DFT results

With r2SCAN+rVV10, we obtain for CuZn(110) on a B-type pentoxide-type Ta₂O₅(111) substrate an interfacial distance of 2.08 Å.
Calculations on Ta(110) on a β-YF3-type YF₃(111) substrate with r2SCAN+rVV10 yield an interfacial distance of 2.11 Å.